[harmonic transition-state theory on r2SCAN+rVV10//rev-vdW-DF2] O2* → 2 O* on Cp-precovered Rh(111) (1.3 Cp/nm²), 1.57 nm² cell (remark: the same calculation in rev-vdW-DF2 missed its lab check on clean surfaces' barriers; the slab's lower magnetic state isn't used): log10 of the forward rate constant in s⁻¹ (200 °C) = 11.8, log10 of the forward rate constant in s⁻¹ (300 °C) = 12.0, log10 of the forward rate constant in s⁻¹ (400 °C) = 12.1, log10 of the backward rate constant in s⁻¹ (300 °C, per site at unit coverages) = -11.9
[harmonic transition-state theory on rev-vdW-DF2] reaction Mo(CH2CHCH2)Cp(CO)2* → Mo(CH2CHCH)Cp(CO)2* + H* on Mo(110) precovered with 11.4 H per nm², 1.75 nm² cell (remark: this method missed its lab check on clean surfaces' barriers; an adsorbed state may be short-lived; may be too fast, as any rise to the separated fragments isn't counted): log10 of the forward rate constant in s⁻¹ (200 °C) = 9.6, log10 of the forward rate constant in s⁻¹ (300 °C) = 10.2, log10 of the forward rate constant in s⁻¹ (400 °C) = 10.7
[harmonic transition-state theory on RPBE//rev-vdW-DF2] the reaction IrCl(CO)* → Ir(CO)* + Cl* on Al/Ir-terminated IrAl(110): log10 of the forward rate constant in s⁻¹ (200 °C) = 7.0, log10 of the forward rate constant in s⁻¹ (300 °C) = 8.0, log10 of the forward rate constant in s⁻¹ (400 °C) = 8.7, log10 of the backward rate constant in s⁻¹ (300 °C, per site at unit coverages) = 10.5
[harmonic transition-state theory on optB88-vdW//rev-vdW-DF2] step from cyclo[CCHCHCHCHCH]* and O* (initial state) to cyclo[CCCHCHCHCH]* and OH* (final state) on the Ru(0001) facet (remark: the same calculation in rev-vdW-DF2 missed its lab check on barriers): log10 of the forward rate constant in s⁻¹ (200 °C, per site at unit coverages) = -5.3, log10 of the forward rate constant in s⁻¹ (300 °C, per site at unit coverages) = -2.0, log10 of the forward rate constant in s⁻¹ (400 °C, per site at unit coverages) = 0.2, log10 of the backward rate constant in s⁻¹ (300 °C, per site at unit coverages) = 5.4
[harmonic transition-state theory on r2SCAN+rVV10//rev-vdW-DF2] loss of one H atom from adsorbed CH3OH to the Ir(111) surface, leaving CH2OH* and H*, at a fluorine precoverage of 13.6 atoms per nm², 1.03 nm² cell (remark: the same calculation in rev-vdW-DF2 missed its lab check on clean surfaces' barriers): log10 of the forward rate constant in s⁻¹ (200 °C) = 7.2, log10 of the forward rate constant in s⁻¹ (300 °C) = 8.1, log10 of the forward rate constant in s⁻¹ (400 °C) = 8.7, log10 of the backward rate constant in s⁻¹ (300 °C, per site at unit coverages) = 7.6
[harmonic transition-state theory on rev-vdW-DF2] surface reaction Si2H6_ad → SiH3SiH2_ad + H_ad on Si-terminated MoSi2(112) (tetragonal phase) in the presence of 12.1 coadsorbed O per nm², 1.24 nm² cell (remark: this method missed its lab check on clean surfaces' barriers; the surface itself rearranges; the layer has a lower arrangement that the search missed; may include a further rebuilding of the surface): log10 of the forward rate constant in s⁻¹ (200 °C) = 0.8, log10 of the forward rate constant in s⁻¹ (300 °C) = 2.9, log10 of the forward rate constant in s⁻¹ (400 °C) = 4.4, log10 of the backward rate constant in s⁻¹ (300 °C, per site at unit coverages) = 2.1
[harmonic transition-state theory on optB88-vdW//rev-vdW-DF2] elementary step CH3C* → CH2C* + H* at the Al/Ni-terminated (110) surface of NiAl (remark: the same calculation in rev-vdW-DF2 missed its lab check on barriers): log10 of the forward rate constant in s⁻¹ (200 °C) = 3.7, log10 of the forward rate constant in s⁻¹ (300 °C) = 5.2, log10 of the forward rate constant in s⁻¹ (400 °C) = 6.3, log10 of the backward rate constant in s⁻¹ (300 °C, per site at unit coverages) = 7.5
[harmonic transition-state theory on optB88-vdW//rev-vdW-DF2] CHCN* → CH* + CN* on W(110) (remark: the same calculation in rev-vdW-DF2 missed its lab check on barriers): log10 of the forward rate constant in s⁻¹ (200 °C) = 10.0, log10 of the forward rate constant in s⁻¹ (300 °C) = 10.6, log10 of the forward rate constant in s⁻¹ (400 °C) = 11.0, log10 of the backward rate constant in s⁻¹ (300 °C, per site at unit coverages) = -1.2
[harmonic transition-state theory on RPBE//rev-vdW-DF2] the reaction C2* → 2 C* on Al-terminated Al3Ti(110) (remark: the saddle has no imaginary mode on a rigid slab): log10 of the forward rate constant in s⁻¹ (200 °C) = -3.0, log10 of the forward rate constant in s⁻¹ (300 °C) = -0.3, log10 of the forward rate constant in s⁻¹ (400 °C) = 1.6, log10 of the backward rate constant in s⁻¹ (300 °C, per site at unit coverages) = 7.3
[harmonic transition-state theory on r2SCAN+rVV10//rev-vdW-DF2] reaction NH3* + O* → NH2* + OH* on the N/Ti-terminated TiN(100) surface (remark: the same calculation in rev-vdW-DF2 missed its lab check on barriers; a lower minimum lies just before the saddle; no saddle was found on the path): log10 of the forward rate constant in s⁻¹ (200 °C, per site at unit coverages) = 12.7, log10 of the forward rate constant in s⁻¹ (300 °C, per site at unit coverages) = 12.9, log10 of the forward rate constant in s⁻¹ (400 °C, per site at unit coverages) = 13.0
[harmonic transition-state theory on RPBE//rev-vdW-DF2] reaction Mo((CH3)3CN)2(N(CH3)2)2(NH2)* + H* → Mo((CH3)3CN)2(N(CH3)2)(NH2)* + HN(CH3)2* on Mo/N-terminated β-Mo2N(001): log10 of the forward rate constant in s⁻¹ (200 °C, per site at unit coverages) = 2.3, log10 of the forward rate constant in s⁻¹ (300 °C, per site at unit coverages) = 4.2, log10 of the forward rate constant in s⁻¹ (400 °C, per site at unit coverages) = 5.7, log10 of the backward rate constant in s⁻¹ (300 °C, per site at unit coverages) = -14.8
[harmonic transition-state theory on optB88-vdW//rev-vdW-DF2] the reaction CH3CCH2* → CH3CCH* + H* on Al-terminated γ-TiAl(110) (remark: the same calculation in rev-vdW-DF2 missed its lab check on barriers): log10 of the forward rate constant in s⁻¹ (200 °C) = 11.2, log10 of the forward rate constant in s⁻¹ (300 °C) = 11.6, log10 of the forward rate constant in s⁻¹ (400 °C) = 11.9, log10 of the backward rate constant in s⁻¹ (300 °C, per site at unit coverages) = 4.0
[harmonic transition-state theory on r2SCAN+rVV10//rev-vdW-DF2] reaction SiHF3* → SiHF2* + F* on Ru/Si-terminated CsCl-type RuSi(110) (remark: the same calculation in rev-vdW-DF2 missed its lab check on barriers; a pose with a barely broken bond is lower; the barrier may be too low, as DFT didn't follow the whole path; it probably has a faster way to split; DFT didn't follow the whole path): log10 of the forward rate constant in s⁻¹ (200 °C) = 1.0, log10 of the forward rate constant in s⁻¹ (300 °C) = 2.8, log10 of the forward rate constant in s⁻¹ (400 °C) = 4.1
[harmonic transition-state theory on RPBE//rev-vdW-DF2] the reaction Al(CH3)* + H* → Al* + CH4* on Al/Sc-terminated Al3Sc(111): log10 of the forward rate constant in s⁻¹ (200 °C, per site at unit coverages) = -8.7, log10 of the forward rate constant in s⁻¹ (300 °C, per site at unit coverages) = -4.9, log10 of the forward rate constant in s⁻¹ (400 °C, per site at unit coverages) = -2.2, log10 of the backward rate constant in s⁻¹ (300 °C, per site at unit coverages) = -3.3
[harmonic transition-state theory on optB88-vdW//rev-vdW-DF2] TaBr2* + NH* formation from Ta(NH)Br2* on the (10-11) plane of ε-TaN with a terminating N layer (remark: the same calculation in rev-vdW-DF2 missed its lab check on barriers; the saddle has no imaginary mode on a rigid slab): log10 of the forward rate constant in s⁻¹ (200 °C) = 1.1, log10 of the forward rate constant in s⁻¹ (300 °C) = 3.1, log10 of the forward rate constant in s⁻¹ (400 °C) = 4.4, log10 of the backward rate constant in s⁻¹ (300 °C, per site at unit coverages) = 7.9
[harmonic transition-state theory on optB88-vdW//rev-vdW-DF2] the reaction SiCH3* + H* → CH4* + Si* on Cu(111) (remark: the same calculation in rev-vdW-DF2 missed its lab check on barriers; only an estimate, as no saddle converged): log10 of the forward rate constant in s⁻¹ (200 °C, per site at unit coverages) = -8.8, log10 of the forward rate constant in s⁻¹ (300 °C, per site at unit coverages) = -5.1, log10 of the forward rate constant in s⁻¹ (400 °C, per site at unit coverages) = -2.5, log10 of the backward rate constant in s⁻¹ (300 °C, per site at unit coverages) = -4.0
[harmonic transition-state theory on optB88-vdW//rev-vdW-DF2] reaction Ti(CH3)2(Cp)* → Ti(CH3)(Cp)* + CH3* on Si-terminated C49-TiSi2(021) (axes a < c < b) (remark: the same calculation in rev-vdW-DF2 missed its lab check on barriers): log10 of the forward rate constant in s⁻¹ (200 °C) = 5.4, log10 of the forward rate constant in s⁻¹ (300 °C) = 6.6, log10 of the forward rate constant in s⁻¹ (400 °C) = 7.5, log10 of the backward rate constant in s⁻¹ (300 °C, per site at unit coverages) = -2.8
[harmonic transition-state theory on RPBE//rev-vdW-DF2] the reaction NH* + O* → OH* + N* on Ni/Si-terminated NiSi(010) (axes b < a < c): log10 of the forward rate constant in s⁻¹ (200 °C, per site at unit coverages) = -3.2, log10 of the forward rate constant in s⁻¹ (300 °C, per site at unit coverages) = -0.4, log10 of the forward rate constant in s⁻¹ (400 °C, per site at unit coverages) = 1.6, log10 of the backward rate constant in s⁻¹ (300 °C, per site at unit coverages) = 4.2